Within r2SCAN+rVV10, Er-doped polar orthorhombic Hf0.5Zr0.5O2 (Pca2₁) with Er on 6.25% of cation sites and charge-compensating vacancies on 1.56% of O sites (coherent with the (001) plane of the polar phase at +2% biaxial strain, in its own most stable orientation, one SQS supercell (Hf15Zr15Er2O63)) is found to have an average Bader charge of Er of 2.21 e, an average Bader charge of Hf of 2.73 e, an average Bader charge of Zr of 2.69 e and an average Bader charge of O of -1.36 e.